Calculated properties

Al4Ga2N5P [P3m1]
functional: HSE06
ΔHf: -0.9 eV per atom

TlErSe2 [R-3m]
functional: PBEsol
ΔHf: -1.3 eV per atom